DFT results

* the reaction Al(CH3)2Br* → Al(CH3)Br* + CH3* on W(110): harmonic transition-state theory on optB88-vdW//rev-vdW-DF2 (remark: the same calculation in rev-vdW-DF2 missed its lab check on barriers; a bond is so stretched that an adsorbate may be little more than its pieces; no saddle, as the path falls straight to the products; a reactant or product has no intact minimum) log10 of the reverse reaction rate per site in s⁻¹ at unit coverages and 300 °C 8.5
* HfZrO4 in No. 7, Si dopant on a Hf site next to H in an interstitial position (Si_Hf–H_i), polar orthorhombic phase, Hf and Zr in alternate (001) planes, charge -1, C1 symmetry, local vibrational mode: the 2nd highest of 6, a bend or wag of H across its bond to Si: PBEsol at r2SCAN's lattice harmonic frequency ω 881 1/cm
* clean Ru(0001) surface, Ru atom (in C8H10O2Ru; bonded to 6 C, and to 2 Ru of the surface) of the adsorbed product of the step Ru(dmbd)(CO)3 → Ru(dmbd)(CO)2* + CO* (dmbd = 2,3-dimethylbutadiene), coverage 0.99 per nm²: r2SCAN ΔSCF on r2SCAN+rVV10 geometries (remark: not checked against measurements; the product may have lower forms; less sure for a transition metal in a compound) core-level Ru 3d5/2 binding-energy shift (relative to Ru bonded to 7 C in gaseous Ru(dmbd)(CO)3, after adding the adsorbate-free surface's work function) -2.26 eV, initial-state part of the Ru 3d5/2 shift (relative to Ru bonded to 7 C in gaseous Ru(dmbd)(CO)3, after adding the adsorbate-free surface's work function) 0.32 eV, final-state (screening) part of the Ru 3d5/2 shift (relative to Ru bonded to 7 C in gaseous Ru(dmbd)(CO)3, after adding the adsorbate-free surface's work function) -2.58 eV
* CoSi in P213, Mo on Si's site: r²SCAN (remark: not checked against measurements) formation energy relative to the most stable Mo site in the extreme Co-rich limit, where a native defect has zero formation energy 0.00 eV, formation energy relative to the most stable Mo site in the extreme Si-rich limit, where a native defect has zero formation energy 1.94 eV, formation energy relative to the most stable Mo site, at the midpoint of the chemical potential range 0.26 eV
* fluorinated rutile GeO2(110), with 5.6 terminal F and 5.6 bridging F per nm², etch step *GeF2 + HCl(g) → *GeF2-Cl + H (on 1 O) (HCl splitting its H-Cl bond), at a site with one Ge that starts bonded to O at 1.84, O at 1.84, O at 1.86, O at 1.86, F at 1.92 and F at 1.92 Å, 1.07 nm² cell: r2SCAN+rVV10 (remark: sensitive to the slab's thickness; charges from the smooth valence density) net atomic charge of the reacting Ge in the TS from Bader analysis 2.40 e, net atomic charge of the reacting O in the TS from Bader analysis -1.28 e, net atomic charge of the reacting Cl in the TS from Bader analysis -0.38 e, net atomic charge of the reacting H in the TS from Bader analysis 0.64 e
* wurtzite ZnO, Sn dopant on a Zn site (Sn_Zn), charge +1, spin 1/2, about C3v symmetry: r2SCAN on HSE06 geometries (remark: probably depends on the cell's size) net unpaired spin on all oxygen atoms combined 0.60 electrons, net unpaired spin on all tin atoms combined 0.13 electrons, net unpaired spin on all zinc atoms combined 0.27 electrons
* phosphosilicate glass with one P to eight Si (modelled as Si32P4O74), reaction P=O + NH3 → P(NH2)-OH of one molecule with one P=O bond, at one 1.46 Å bond picked as typical, with the attacked P bonded to O at 1.46, O at 1.55, O at 1.57 and O at 1.57 Å, and the double bond's O to 1 P: transition-state theory on r2SCAN+rVV10 (remark: not checked against measurements; the glass is a bond-switching model; other bonds change too; may be several orders of magnitude too high; includes the molecule's move from another atom, where it may react more easily; no tunnelling or back reaction) log10 of the first-order rate constant in s⁻¹ at 25 °C for a molecule adjacent to the bond -19.0
* electron-attachment-induced cleavage of vapor-phase SnH2(PH3) into neutral SnH(PH3) and the atomic hydrogen anion: CCSD(T)//ωB97X-D3(BJ) (remark: not checked against measurements) Eth (thermochemical, 0 K) 1.95 eV
* InGaZnO4 in No. 10, O self-interstitial next to an O self-interstitial (O_i–O_i), Ga and Zn ordered in rows, charge -2, on the O site with 2 Ga at 1.89 to 1.90 Å and 2 Zn at 1.99 to 2.34 Å, atom: O with 1 O at 1.50 Å, 1 Ga at 1.91 Å and 2 Zn at 2.08 to 2.23 Å, part of the defect: HSE06 ΔSCF on r2SCAN geometries (remark: such values missed their lab check) O 1s BE shift referenced to the mean over O sites in the pristine host 0.93 eV
* an isolated pair of neutral Rh and Ta atoms, lowest electronic state found, spin-unrestricted: scalar-relativistic r2SCAN ⟨S^2⟩ at 0.35 Å separation 2.00, ⟨S^2⟩ at 0.4 Å separation 0.77, ⟨S^2⟩ at 0.45 Å separation 6.02, ⟨S^2⟩ at 0.5 Å separation 6.00, ⟨S^2⟩ at 0.6 Å separation 6.00, ⟨S^2⟩ at 0.7 Å separation 6.00
* amorphous Si3N4 surface with 4.3 NH2 nm⁻² and 4.3 NH nm⁻², H2 adsorbed on a full inhibitor layer of CF3COOH (bound by CF3COOH + NH2* → C2O2F3* + NH3; 3.4 per nm²), 1.16 nm² cell: transition-state theory on rev-vdW-DF2//r2SCAN+rVV10 (remark: r2SCAN+rVV10 missed its lab check on layers' densities and losses; one patch of a glass that a learned potential made; the slab has a lower form) Ea(molecular desorption, 250 °C) in the Arrhenius rate law 0.03 eV, lg(k_des/s⁻¹), molecular desorption, T = 150 °C 12.3, lg(k_des/s⁻¹), molecular desorption, T = 250 °C 12.4, lg(k_des/s⁻¹), molecular desorption, T = 350 °C 12.4, lg(k_des/s⁻¹), molecular desorption, T = 450 °C 12.4
* clean Ge(001)-(2×1) surface, reaction SiH3CH3(g) → SiH2CH3* + H* (dissociative adsorption; SiH2CH3 goes to the Ga atom and H to the Ge atom) at the two atoms of one dimer (bare Ge and bare Ga), 2.56 nm² cell: r2SCAN+rVV10 (remark: not checked against measurements; one fragment hasn't reached its own site; other bonds change too) reaction energy relative to the separated reactants -0.04 eV
* clean RuAl(110), Si atom (bonded to N and 3 C; one of 2 alike) of intact adsorbed SiMe3(NHSiMe3), coverage 1.00 per nm²: r2SCAN ΔSCF on r2SCAN+rVV10 geometries (remark: not checked against measurements; at best metastable, as a reacted form is lower) initial-state part of the Si 2p3/2 shift (relative to Si bonded to N and 3 C in gaseous SiMe3(NHSiMe3), after adding the adsorbate-free surface's work function) 1.09 eV
* baddeleyite-type HfO2, vacant Hf site (Va_Hf), net spin 0 μB at charge -2 and 1 μB at charge -3, in a metastable form at charge -3: HSE06 (remark: one charge is never the lowest (negative U); the carrier changes its orbital on the way; one vibration describes it poorly; the host also self-traps holes; from an extrapolated curve; such barriers missed their lab check, and real ones can be far lower) height of the crossing point above the initial-state minimum in the configuration coordinate diagram, hole capture at q = -3 0.32 eV, Marcus-theory energy barrier to hole capture, initial charge -3 0.09 eV
* TiO2:Ce (α-PbO2 structure, 4 Ce_Ti in the 8-f.u. cell), one quasi-random cell, stress-free, space group P1: r2SCAN+rVV10 (remark: not checked against measurements; the α-PbO2-type cell is probably only metastable; the α-PbO2-type cell is partly reconstructed; the α-PbO2-type cell's phonons weren't tested) average bond length dav of Ti 1.941 Å, Ti effective coordination number 5.1, average bond length dav of Ce 2.276 Å, Ce effective coordination number 6.5
* clean Al(111) surface, surface Al atom (bonded to 6 Al, and to C of the adsorbate; 0.6 Å above the adsorbate-free surface's top heavy atom) beside reacted InMe3 (split into C2H6In (on Al) and CH3 (on Al)), coverage 0.91 per nm²: r2SCAN+rVV10 (remark: other products may be lower) shortest Al–Al bond 2.87 Å, maximum bond distance r_max(Al–Al) 2.90 Å, Al(surface)-C(adsorbate) bond distance 2.01 Å
* initially bare Si0.5Ge0.5(100), with buckled dimers (p(2×2)), after adsorbing 8.2 F per nm², reaction 1/2 F2(g) → F(surface), 1.23 nm² cell: r2SCAN+rVV10 (remark: this method missed its lab check on metals; a rebuilt layer, which a real surface needn't reach; one random arrangement of the alloy) avg. reaction energy, zero to current coverage -4.54 eV, average reaction energy from 6.5 per nm² to this coverage -4.68 eV
* hafnon (HfSiO4), vacant O site next to a vacant O site (Va_O–Va_O), charge +1, spin 1/2, about C2v symmetry, nucleus: O with 1 Si at 1.65 Å and 2 Hf at 2.10 to 2.25 Å, 3.81 Å from the atom with the most spin, mean of 2 alike: r2SCAN on HSE06 geometries net unpaired spin inside the atomic Voronoi polyhedron 0.032 electrons
* 4H-SiC in P63mc, Zn on C's site, 4H polytype, hexagonal (h) C site, neutral, 2 unpaired electrons, averaged over directions: r2SCAN + T-matrix and Boltzmann transport (remark: this method missed its lab check; leaves out scattering by the defect's spin or reorientation; may not be converged in the phonon mesh) phononic thermal conductivity at 300 K with 1 × 10¹⁷ defects per cubic centimeter 423 W/(m K), lattice thermal conductivity κL (300 K, 1e18 defects/cm³) 385 W/(m K), phonon thermal conductivity at 300 K and a defect density of 1 × 10¹⁹ cm⁻³ 272 W/(m K), κL at 300 K with 1 × 10²⁰ defects/cm³ 128 W/(m K)
* reaction CH3* → CH2* + H* on Si-terminated ZrSi2(021) (axes c < a < b): rev-vdW-DF2 (remark: this method missed its lab check) forward barrier Ea,fwd, referenced to the adsorbed reactant 1.05 eV
* Si(OSiH3)3-OSiH3 in an aqueous medium, before any attack on the bond shown by the dash: ωB97M-V/SMD//B3LYP-D4 Wiberg bond index (WBI) for the Si-O bond to the departing group 0.73, net atomic charge of the silicon centre from intrinsic atomic orbitals 1.95 e, IAO partial charge of the leaving oxygen atom -1.02 e, HOMO energy level (E_HOMO) -11.039 eV, LUMO energy (may be a diffuse state) 0.713 eV
* the aqueous cleavage of the Si-O bond of Si(OH)2F-OSiH3 (a cluster model of SiO2) by HCl, 3 further explicit waters, etchant at 1 mol/L, its parts already together, direct path with no adduct: ωB97M-V/SMD//B3LYP-D4 (remark: this method missed its lab check) ΔG of the reactant complex vs. separated reactants (25 °C) 14.2 kJ mol⁻¹, free-energy barrier from the separated reactants at 25 °C for forming Si–Cl and breaking Si–O with 2 H transfers 84.8 kJ mol⁻¹, G(product complex) − G(separated reactants) at 25 °C 58.6 kJ mol⁻¹
* orthorhombic antipolar HfO2 (space group No. 61, Pbca) containing cerium on 6.25% of its cation sites, clamped to the polar phase's (111) plane at +2% biaxial strain, in its own lowest orientation, one quasi-random Hf30Ce2O64 cell: r2SCAN+rVV10 (remark: not checked against measurements) ΔE vs. polar Pca21 film -9.3 meV per formula unit
* single magnesium atom substituted into the rhodium lattice 2.2 Å beneath the (111) face: BEEF-vdW on rescaled rev-vdW-DF2 geometries (remark: the same calculation in rev-vdW-DF2 missed its lab check on pure metals) ΔE_sub (Mg from Mg(s), Rh to Rh(s)) -1.03 eV, impurity segregation energy, E(this site) − E(same site type 4.3 Å deep) -0.38 eV
* gaseous SiO(OH)2, name: dihydroxooxosilicon: ωB97X-D3(BJ) shortest centre–ligand Si–O bond distance 1.512 Å, center-to-ligand d_max(Si–O) 1.615 Å, O-Si-O bond angle (min.) 104 degrees, widest O–Si–O angle 128 degrees
* the aqueous cleavage of the Si-O bond of Si(OSiH3)2(OH)-OSiH3 (a cluster model of SiO2) by NH3, 3 further explicit waters, etchant at 1 mol/L, associative path: ωB97M-V/SMD//B3LYP-D4 (remark: this method missed its lab check) Gibbs free energy change for forming the third intermediate (adduct) from the isolated reactants at 25 °C 93.4 kJ mol⁻¹, free energy ΔG of the fourth reaction intermediate referenced to infinitely separated reactants (adduct, 25 °C) 94.1 kJ mol⁻¹, relative Gibbs energy of TS4 (Si-O bond breaking, 25 °C, separated reactants set to zero) 94.5 kJ mol⁻¹, G(product complex) − G(separated reactants) at 25 °C 54.0 kJ mol⁻¹
* low-quartz SiO2 (0001) surface capped with F at 9.7 atoms per nm², etch step (*O)2SiF2 + CH3F(g) → (*O)SiF3 + *OCH3 (CH3F breaking the Si-O back bond), 1.44 nm² cell: r2SCAN+rVV10 (remark: charges from the smooth valence density) overall Bader (AIM) charge on the atoms of gas-phase origin at the TS geometry -0.10 e, Σq_Bader (gas-derived atoms, products adsorbed) -0.22 e
* amorphous In-Ga-Zn-O (In:Ga:Zn = 10:1:1), In atom (bonded to 5 O; 2.97 Å from the defect) at an O vacancy holding two H (charge 0; as two H on metals; the missing O was bonded to 4 In; nearest metals In at 2.1 Å, In at 2.2 Å, In at 2.3 Å, In at 2.3 Å and In at 3.4 Å): r²SCAN (remark: such values missed their lab check, which had only other elements; a learned potential made the glass) ¹¹⁵In nuclear quadrupole coupling constant (C_Q) 177 MHz, EFG asymmetry parameter η 0.79
* gas-phase dissociative ionization e⁻ + SiH3(vinyl) → SiH3 + C2H3⁺ + 2 e⁻: PBE0-D3(BJ)//ωB97X-D3(BJ) (remark: not checked against measurements) Eth (thermochemical, 0 K) 12.64 eV
* amorphous In-Ga-Zn-O (In:Ga:Zn = 3:1:2), Ga atom (bonded to 5 O; 3.80 Å from the defect) at an O vacancy (charge +2; the missing O was bonded to 1 In, 1 Ga and 2 Zn; nearest metals Zn at 2.6 Å, Zn at 2.9 Å, Ga at 3.1 Å, In at 3.1 Å and In at 3.4 Å): r²SCAN (remark: such values missed their lab check; a learned potential made the glass; includes a lasting rearrangement of the glass; the sign means little, as η is near 1) ⁷¹Ga quadrupolar coupling constant C_Q -9.4 MHz, EFG asymmetry parameter η 0.96
* 4% biaxially tensile-strained free-standing ML 2H-WSe2 containing one Nb_W defect: HSE06 (remark: such sites, shapes and spins missed their lab check) separation between the Nb atom and its closest neighbour, Se, for q = -1 2.60 Å, Bader charge of the Nb atom in charge state -1 1.52 e
* clean (11-20) surface of GaN, reaction Zn (adatom) + Ga (top layer) → Zn (top layer) + Ga (adatom) (an adatom's exchange into the top layer), 1.14 nm² cell: r2SCAN+rVV10 QTAIM (Bader) charge of the reacting Ga atom at the transition state 0.71 e, QTAIM (Bader) charge of the reacting Zn atom at the transition state 0.95 e